Computed values

TiV2MoO10 (space group P4), neutral vanadium vacancy (Vac_V), supercell of 28 atoms | HSE06 hybrid DFT | calculated widest DOS gap near the Fermi level EF 2.651 eV | calculated gap between the highest occupied and lowest unoccupied levels 2.651 eV | M_tot per cell 1 Bohr magnetons
cubic aluminium nitride (space group F-43m) | r2SCAN+D3(BJ) | calculated widest DOS gap near the Fermi level EF 3.948 eV | calculated gap between the highest occupied and lowest unoccupied levels 3.948 eV [experiment: band gap 5.34 eV (zinc blende, indirect)]